GaInO4Zn in R3m, No. 160, Nb_Ga center, ordered host, 1×10²⁰ defects per cm³ in charge state +2, excluding free-carrier scattering by PBEsol (partly with r2SCAN force constants) + T-matrix and Boltzmann transport (remark: the same calculation in r2SCAN missed its lab check on dopants that give free carriers; the defect's scattering is probably a little low; the real, disordered material conducts heat much less well) → mean phonon-defect scattering rate (3 THz) 42 ns⁻¹
rutile O2Sn in P4_2/mnm, No. 136, Fe_i center, defect conc. 1E20/cm3, q = +2, 4 unpaired e⁻, excl. free-carrier scattering by r2SCAN + T-matrix and Boltzmann transport (remark: this method missed its lab check on dopants that give free carriers; the defect's scattering is probably a little low; leaves out scattering by the defect's spin or reorientation) → mean phonon-defect scattering rate (1.5 THz) 2.7 ns⁻¹, mean phonon-defect scattering rate (2 THz) 11 ns⁻¹, mean phonon-defect scattering rate (3 THz) 120 ns⁻¹, mean phonon-defect scattering rate (4 THz) 100 ns⁻¹, mean phonon-defect scattering rate (6 THz) 120 ns⁻¹, mean phonon-defect scattering rate (8 THz) 120 ns⁻¹
4H-CSi, La_C center, 4H, hexagonal C site, q=+2, 1 unpaired e⁻, La displaced from the lattice site, 1·10²⁰ defects per cm³, free-carrier scattering neglected by HSE06 (partly with r2SCAN force constants) + T-matrix and Boltzmann transport (remark: the same calculation in r2SCAN missed its lab check on dopants that give free carriers; the defect's scattering is probably a little low; leaves out scattering by the defect's spin or reorientation; from a small supercell, whose images affect the defect strongly) → mean phonon-defect scattering rate (2 THz) 4.2 ns⁻¹, mean phonon-defect scattering rate (3 THz) 340 ns⁻¹, mean phonon-defect scattering rate (4 THz) 330 ns⁻¹, mean phonon-defect scattering rate (6 THz) 78 ns⁻¹, mean phonon-defect scattering rate (8 THz) 190 ns⁻¹, mean phonon-defect scattering rate (12 THz) 200 ns⁻¹